Simulation summary

Within HSE, a Cr_Sn center in rutile SnO2 (charge +2, spin 1, about C2v symmetry, nucleus: Sn with 6 O at 2.02 to 2.24 Å, 3.58 Å from the atom with the most spin, mean of 2 alike) (remark: the isotropic part lacks core polarization) is found to have a smallest-magnitude ¹¹⁹Sn A-tensor principal component of -26.2 MHz, an intermediate-magnitude principal value of the ¹¹⁹Sn hyperfine tensor of -26.2 MHz and a largest-magnitude principal value of the ¹¹⁹Sn hyperfine tensor of -28.8 MHz.
Within LAK on r2SCAN geometries, an In atom (with a share of the trapped electrons; neighbours O at 2.12, 2.16, 2.19, 2.34 and 2.38 Å; nearest metal In at 2.77 Å; 2.69 Å from the defect) at interstitial H (charge -1; as a hydroxyl; nearest metals Ga at 2.5 Å, In at 2.5 Å, In at 2.7 Å, In at 2.7 Å and In at 2.8 Å) in non-crystalline In-Ga oxide of metal composition In:Ga = 1:1 (remark: such values missed their lab check, which had only other elements; a learned potential made the glass; it may ionize in a larger cell; metals trap two of the electrons, and in HSE06 such forms are almost never as stable as charge +1; includes a lasting rearrangement of the glass) is found to have a C_Q(¹¹⁵In) of -267 MHz and a quadrupolar asymmetry parameter ηQ of 0.43.
gaseous FeBr2(CO)4 (name: dibromotetracarbonyliron) was studied in binary-encounter-Bethe (BEB) theory on G0W0 levels//ωB97X-D3(BJ) (remark: not checked against measurements), where its maximum total ionisation cross section by electron impact equals 23.3 Å² and its incident electron energy at maximum ionization cross section equals 83 eV.
Within HSE06//r2SCAN+rVV10, the reaction S(g) → S(surface) on bare buckled-dimer Si(100), p(2×2) cell, following sulfur adsorption to 1.7 × 10¹⁴ cm⁻² (simulation cell with a 1.18 nm² cross-section parallel to the surface) (remark: r2SCAN+rVV10 missed its lab check on metals) is found to have a ΔEr averaged over coverage from 0 to this value of -4.77 eV.
the N adsorbate on a stepped Ir(211) slab (N coverage 5.5 atoms/nm² (4 per cell), most weakly bound adatom at its most stable site, the rest staying adsorbed) was studied in rev-vdW-DF2 (remark: metastable, as a structure with two adatoms bonded lies lower), where its max. host atom displacement (combined effect of all N in the cell) equals 0.26 Å and its N-induced host strain energy (supercell total for all N atoms) equals 1.54 eV.
The reaction Bi(CH3)3(g) → Bi(CH3)2* + CH3* (dissociative adsorption; Bi(CH3)2 goes to the Sb atom and CH3 to the Ga atom) at two bonded surface atoms (bare Ga and bare Sb) on clean GaSb (110) (cell cross-section 1.58 nm² parallel to the surface) was studied in rev-vdW-DF2//r2SCAN+rVV10 (remark: not checked against measurements), where its pre-reaction adsorption energy, negative when bound equals -0.68 eV and its E_rxn (product vs. separated reactants) equals -1.29 eV.
Within ωB97X-D3(BJ), the reactant complex of the gas-phase protolysis Ta(CH3)2(NH2)Cl2 + NH3 → Ta(CH3)(NH2)2Cl2 + CH4 (singlet) is found to have a Ta-C internuclear distance for the bond broken in going from reactants to products of 2.20 Å, a Mayer bond index of the Ta-C bond that the reaction cleaves of 1.03, a H-N internuclear distance for the bond broken in going from reactants to products of 1.01 Å, a Mayer bond index of the H-N bond that the reaction cleaves of 0.96, a separation of the tantalum and nitrogen atoms between which the reaction forms a bond of 2.38 Å and a bond order (Mayer) of the Ta–N bond formed on going from reactants to products of 0.39.
cubic SrTiO3 (Pm-3m) with F on 4.17% of the O sites (2.1×10²¹ cm⁻³) (periodic array of neutral dopants, at the undoped r2SCAN lattice, no spin-orbit coupling) was studied in r²SCAN (remark: not checked against measurements; forms that distort the whole host were lower), where its Fermi level relative to the conduction band minimum equals 0.208 eV.
Within harmonic transition-state theory on RPBE//rev-vdW-DF2, the reaction MoH(Cp)* → Mo(Cp)* + H* on Si-terminated Mo5Si3(110) is found to have a 200 °C forward rate constant, log10(k/s⁻¹) of 12.5, a 300 °C forward rate constant, log10(k/s⁻¹) of 12.7, a 400 °C forward rate constant, log10(k/s⁻¹) of 12.7 and a log₁₀(k_−1/s⁻¹), reverse step, per site with θ = 1 for each reacting adsorbate, T = 300 °C of 11.6.
A Ti atom (bonded to 3 N at 2.07 to 2.11 Å and 1 O at 2.15 Å; 4.1 Å from the defect's centre; in the electrode's outer plane that the polarization points away from) at F on O's site (1.4 Å outside the electrode's outer plane that the polarization points away from) in a stack of TiN(111)/Hf0.5Zr0.5O2/TiN(111) heterostructure with an orthorhombic Hf0.5Zr0.5O2 layer was studied in LAK ΔSCF on r2SCAN geometries (remark: atoms' shifts narrowly missed their lab check; one small model of the interface; atoms move off their sites; the stack's own moments are left out), where its defect-induced shift in the Ti 2p binding energy of the same atom equals -0.16 eV.
*CF2CCHC(CF2)OH → *CF2CCHC(CF2)O + *H on theta-CuAl2(001) (Al-terminated) was studied in harmonic transition-state theory on RPBE//rev-vdW-DF2 (remark: the surface itself rearranges), where its 200 °C forward rate constant, log10(k/s⁻¹) equals 5.8, its 300 °C forward rate constant, log10(k/s⁻¹) equals 7.1, its 400 °C forward rate constant, log10(k/s⁻¹) equals 8.0 and its log₁₀(k_−1/s⁻¹), reverse step, per site with θ = 1 for each reacting adsorbate, T = 300 °C equals -0.6.
An O atom (bonded to 2 In and 1 Ga; 3.54 Å from the defect) at an O vacancy holding one H (charge -1; as H on metal; the missing O was bonded to 2 Ga and 1 Zn; nearest metals Ga at 1.4 Å, Zn at 1.9 Å, Ga at 2.3 Å, Ga at 3.0 Å and Zn at 3.4 Å) in amorphous InGaZnO4 was studied in r²SCAN (remark: not checked against measurements; a learned potential made the glass; it may ionize in a larger cell; metals trap two of the electrons, and in HSE06 such forms are almost never as stable as charge +1; without the cell's charged background, about 0.2 eV higher per unit of positive charge; with the core hole its sign may differ), where its initial-state O 1s binding energy relative to the average for oxygen in the defect-free film equals -0.37 eV and its initial-state ΔBE(O 1s) vs. the same atom without the defect equals 0.10 eV.
A Ga atom (bonded to 4 O; 3.81 Å from the defect) at an O vacancy (charge +2; the missing O was bonded to 1 Ga and 2 Zn; nearest metals Zn at 2.1 Å, Zn at 2.1 Å, Ga at 2.5 Å, Zn at 2.9 Å and Zn at 3.3 Å) in non-crystalline Ga-Zn oxide of metal composition Ga:Zn = 1:2 was studied in LAK on r2SCAN geometries (remark: such values missed their lab check; a learned potential made the glass; includes a lasting rearrangement of the glass), where its nuclear quadrupole coupling constant C_Q of ⁷¹Ga equals 10.9 MHz.
Within transition-state theory on r2SCAN+rVV10, Bi/Zn(0001) (single adatom, B step, triangular microfacet) (remark: this method missed its lab check on barriers; the adatom is metastable, as it's lower once it enters or rearranges the surface) is found to have a per-path rate constant for hopping along the foot of the step at 25 °C of 4.8e+06 s⁻¹, a per-path rate constant for hopping along the foot of the step at 100 °C of 5.9e+07 s⁻¹, a per-path rate constant for hopping along the foot of the step at 250 °C of 1e+09 s⁻¹ and a per-path rate constant for hopping along the foot of the step at 400 °C of 5.1e+09 s⁻¹.
Within GGA-PBEsol, a lone Pd ad-atom on Pt(111) (remark: the same calculation in r2SCAN+rVV10 missed its lab check on metal adatoms) is found to have an energy change on adsorbing an isolated atom on the surface (negative if bound) of -3.669 eV.
Within rev-vdW-DF2, the reaction Al(CH3)2Cl* → Al(CH3)2* + Cl* on Al-terminated Al3Ti(110) precovered with 10.0 Cl per nm² (1.4 nm² cell) (remark: this method missed its lab check on clean surfaces' barriers; the surface itself rearranges; the layer rearranges into a lower form than its reference; an adsorbed state may be short-lived; counts from the reactant's rearranged layer; may include a further rebuilding of the surface; the reactant is unbound in this method, so this means little) is found to have an Ea from the adsorbed reactant of 0.06 eV.
non-polar orthorhombic (Pbcn) HfO2 with Al on 6.25% of the cation sites and Ta on 6.25% of the cation sites (clamped to the polar phase's (001) plane at -2% biaxial strain, in its own lowest orientation, one quasi-random Hf28Al2Ta2O64 cell) was studied in HSE06 on r2SCAN+rVV10 geometries (remark: not checked against measurements), where its ΔE vs. polar Pca21 film equals -80.1 meV per formula unit.
A C atom (in C4H10AlO; bonded to H, O and 2 C) of the adsorbed product of the step O-H* + AlMe2(OiPr) → O-AlMe(OiPr)* + CH4 on a-SiO2 with OH coverage of 4.1 nm⁻² (coverage = 0.69/nm2) was studied in PBEsol ΔSCF on r2SCAN+rVV10 geometries (remark: not checked against measurements; one small patch, and a learned potential made the glass; the surface is metastable, as it has a lower form; the product may have lower forms), where its C 1s XPS chemical shift vs. C bonded to H, O and 2 C in gaseous dimethylaluminium isopropoxide equals 0.01 eV.
gaseous WF2(NH2) (name: amidodifluorotungsten) was studied in G0W0@ωB97X-D3(BJ)//ωB97X-D3(BJ) (remark: not checked against measurements; a ground state's spin is unsure), where its binding energy of occupied level 1 counted down from the HOMO, degenerate levels counted once equals 7.3 eV, its binding energy of occupied level 2 counted down from the HOMO, degenerate levels counted once equals 7.9 eV, its binding energy of occupied level 3 counted down from the HOMO, degenerate levels counted once equals 8.2 eV, its binding energy of occupied level 4 counted down from the HOMO, degenerate levels counted once equals 11.2 eV, its binding energy of occupied level 5 counted down from the HOMO, degenerate levels counted once equals 14.7 eV and its binding energy of occupied level 6 counted down from the HOMO, degenerate levels counted once equals 15.4 eV.
Within r²SCAN, the C_O-N_O complex in polar orthorhombic HfO2 in Pca2_1 (ground-state configuration in each charge state) (remark: not checked against measurements) is found to have a relaxation volume in charge state +1 with the Fermi level at the valence band maximum of 4.8 Å^3, a relaxation volume for q = +1, EF at the CBM of 6.6 Å^3, a change in formation energy per unit tensile biaxial strain in the (001) plane for charge state +1 with the Fermi level at the valence band maximum of -297 meV/% and a linear coefficient of E_f(ε) for uniaxial stress in the [100] direction, ε > 0 in tension, charge state +1, εF at the VBM of -137 meV/%.
Within r2SCAN ΔSCF, an O atom (neighbours Ga at 1.88 Å (which has 4 O), Ga at 1.93 Å (5 O), Ga at 1.95 Å (5 O); 2.73 Å from the defect) at an O vacancy holding two H (charge 0; as two H on metals; the missing O was bonded to 1 In and 2 Ga; nearest metals Ga at 1.6 Å, Ga at 2.1 Å, In at 2.4 Å, Ga at 3.2 Å and Ga at 3.6 Å) in non-crystalline In-Ga oxide of metal composition In:Ga = 1:5 (remark: not checked against measurements; a learned potential made the glass) is found to have a ΔBE(O 1s) relative to the O mean in the defect-free film of -0.68 eV.
The C vacancy at the perfect screw dislocation in SiC in F-43m (Burgers vector 1/2⟨110⟩, line along ⟨110⟩, core structure: glide set, reconstructed with a double period, one defect per 12.3 Å of line) was studied in HSE06 on r2SCAN geometries (remark: the same calculation in r2SCAN missed its lab check in Si; may include the metastable core's own relaxation), where its segregation energy to the dislocation for charge state +2, sign chosen so that positive means attraction equals 2.17 eV, its segregation energy to the dislocation for charge state +1, sign chosen so that positive means attraction equals 2.80 eV and its segregation energy to the dislocation for charge state 0, sign chosen so that positive means attraction equals 3.22 eV.
Within harmonic transition-state theory on r2SCAN+rVV10//rev-vdW-DF2, the surface reaction Al(N(CH3)2)3Cl(ads) → Al(N(CH3)2)2Cl(ads) + N(CH3)2(ads) on RuAl(110) with mixed Al/Ru termination (remark: the same calculation in rev-vdW-DF2 missed its lab check on barriers; the slab's lower magnetic state isn't used) is found to have a 200 °C forward rate constant, log10(k/s⁻¹) of 9.1, a 300 °C forward rate constant, log10(k/s⁻¹) of 9.7, a 400 °C forward rate constant, log10(k/s⁻¹) of 10.2 and a log₁₀(k_−1/s⁻¹), reverse step, per site with θ = 1 for each reacting adsorbate, T = 300 °C of 4.7.
Within r2SCAN on r2SCAN+rVV10 geometries, a Cl atom (bonded to Si) of intact adsorbed SiH3Cl on clean TiN(100) surface (coverage = 0.86/nm2) (remark: at best metastable, as a reacted form is lower) is found to have a ground-state partial charge on Cl from Bader analysis of -0.78 e.
Vacancy-mediated migration of Co in cubic OsAl in Pm-3m (on the Os sublattice, in a pair with one Os vacancy) was studied in optB86b-vdW on r2SCAN geometries (remark: not checked against measurements; an upper bound; activation energies built on it missed their lab check), where its migration barrier in all three dimensions equals 2.84 eV and its peak energy of the highest impurity–vacancy exchange step, measured from the most strongly bound impurity–vacancy pair equals 2.82 eV.
MeSH adsorbed on bare monoclinic ZrO2(-111) (coverage 0.75 per nm², reacted: split into CH3S (on Zr) and H (on O), 1 S-H bond opened) was studied in ωB97M-V//r2SCAN+rVV10 (remark: not checked against measurements; other products may be lower), where its reaction energy for chemisorption from the gas, with reaction at the surface (negative = exothermic) equals -1.65 eV.
a free-standing (01-12) film of 8 cation layers cut from α (corundum, R-3c) Al2O3 (indexed on a 4.8 × 4.8 × 13.0 Å cell, 2×2 cell, bare, doped with 2 Mg for Al and 1 O vacancy per 97 Å² cell, dopants in the second cation layer) was studied in r2SCAN+rVV10 (remark: not checked against measurements; includes a move of the O vacancy to the surface), where its layer-resolved mean bond-vector change on doping, cation layer 1 from the dopant side equals 0.26 Å, its layer-resolved mean bond-vector change on doping, cation layer 2 from the dopant side equals 0.18 Å, its layer-resolved mean bond-vector change on doping, cation layer 3 from the dopant side equals 0.05 Å, its layer-resolved mean bond-vector change on doping, cation layer 4 from the dopant side equals 0.03 Å, its layer-resolved mean bond-vector change on doping, cation layer 5 from the dopant side equals 0.01 Å and its layer-resolved mean bond-vector change on doping, cation layer 6 from the dopant side equals 0.00 Å.
Within r2SCAN+rVV10, lone niobium adatom on suspended monolayer 1H-MoSe2 with one oxygen dopant replacing an Se atom of the upper face (as adsorbed, incident from above) (remark: this method missed its lab check) is found to have a z − z_mid, with z_mid the mid-plane of the sheet of 2.38 Å.
a single Co adatom on Ru(0001) with Au in a quarter of its top layer was studied in r2SCAN+rVV10 (remark: the slab's magnetism may be an artefact; the added element's arrangement is assumed), where its closest Ru separation at the energetically most favourable adsorption site equals 2.41 Å, its elevation above the unadsorbed surface's outermost atom at the energetically lowest site equals 1.46 Å, its net atomic charge from Bader analysis at the most stable site equals 0.27 e and its adatom local spin magnetic moment, magnitude, by Hirshfeld analysis at the energetically most favourable site equals 2.26 μ_B.
the transition state of the gas-phase protolysis Mo(CH2CHCH2)Cp(CO)2 + CH3CH(CH3)OH → Mo(CH3CH(CH3)O)Cp(CO)2 + CH3CHCH2 (S = 0 pathway) was studied in ωB97X-D3(BJ), where its modulus of the imaginary frequency ω‡ equals 1290 1/cm and its overall charge on the first reactant's atoms by Hirshfeld (stockholder) partitioning equals 0.04 e.
The N_B-N_B complex in h-BN (at the measured lattice, charge -1, spin 1/2, about C1 symmetry, nucleus: N with 2 B at 1.42 to 1.44 Å and 1 N at 1.46 Å, 4.13 Å from the atom with the most spin) was studied in DD-PBE0 on HSE06 geometries (remark: a lower, rearranged state exists), where its ¹⁴N Fermi contact hyperfine constant equals 8.54 MHz, its dipolar hyperfine coupling T of ¹⁴N (A∥ = A_iso + 2T) equals 0.74 MHz, its ¹⁴N NQCC equals 4.23 MHz and its atomic spin population (Voronoi partitioning) equals 0.013 electrons.
Within r2SCAN-D4/SMD//B3LYP-D4, the aqueous scission of the germanium–oxygen bond in Ge(OGeH3)(OH)2-OGeH3 (a molecular model for GeO2) by HF in the presence of H3O⁺ (associative route in 1 M pre-associated etchant with 3 extra explicit solvent waters) (remark: this method missed its lab check; the change with temperature is unreliable) is found to have a lg(k/s⁻¹) per bond from Eyring theory at 80 °C and c(preassociated etchant) = 1 mol/L of 7.1.